orthorhombic ordered Ge₀.₇₅Sn₀.₂₅O₂ (#47)
functional: DFT-PBEsol
compression modulus: 217 GPa

orthorhombic Li₂MgBrCl₃ (#38)
functional: PET-OMat-S (machine-learned potential)
G_Hill: 12.69 GPa
Young's modulus (Voigt–Reuss–Hill average): 32.03 GPa
maximum phonon frequency at Γ (simulation cell): 350.8 cm-1
ΔE_mix vs. Cmmm Li₂MgBr₄ and Cmmm Li₂MgCl₄: 5.249 meV/atom
Poisson's ratio (Voigt–Reuss–Hill average): 0.262
polycrystalline longitudinal elastic wave velocity vl: 3.939 km s⁻¹

tetragonal ordered AlP₀.₅As₀.₅ (#115), +1.2% [001] uniaxial strain
functional: GFN1-xTB (tight binding)
atomic volume: 21.5 A^3/atom

L12 TiNi3 (Pm-3m)
functional: MEAM (force field)
compression modulus: 167 GPa